DFT results

When a shorted capacitor of polar (Pca21) Hf0.5Zr0.5O2 (111) between Ru(0001) electrodes (6 cation planes thick, ordered alloy, hcp Ru strained to fit the film, abrupt single-domain model, polarization counted from cubic fluorite, polarized from bottom to top, with one O vacancy in the outermost layer at the top interface, one per 45 Å², neutral cell, planes counted from the interface that the polarization points away from) is calculated with r2SCAN+rVV10 (remark: not checked against measurements), the cation ⟨q_Bader⟩ in cation layer 1 is 2.57 e, the cation ⟨q_Bader⟩ in cation layer 2 is 2.67 e, the cation ⟨q_Bader⟩ in cation layer 3 is 2.67 e, the cation ⟨q_Bader⟩ in cation layer 4 is 2.67 e, the cation ⟨q_Bader⟩ in cation layer 5 is 2.67 e and the cation ⟨q_Bader⟩ in cation layer 6 is 2.43 e. We ran r2SCAN+rVV10 on a metal-ferroelectric-metal stack of (001)-oriented Pca2_1 Hf0.5Zr0.5O2 and Co-terminated CoSi2(001) at zero bias (8 cation planes thick, ordered alloy, fluorite-type CoSi2 strained to fit the film, abrupt single-domain model, polarization counted from cubic fluorite, polarized from bottom to top, with one O moved from the film's outermost layer into the electrode at the top interface, one per 53 Å², neutral cell, planes counted from the interface that the polarization points away from) (remark: not checked against measurements; the electrode is strained by up to 5.1%) and found that its cation ⟨q_Bader⟩ in cation layer 1 is 2.61 e, its cation ⟨q_Bader⟩ in cation layer 2 is 2.67 e, its cation ⟨q_Bader⟩ in cation layer 3 is 2.67 e, its cation ⟨q_Bader⟩ in cation layer 4 is 2.67 e, its cation ⟨q_Bader⟩ in cation layer 5 is 2.67 e and its cation ⟨q_Bader⟩ in cation layer 6 is 2.67 e.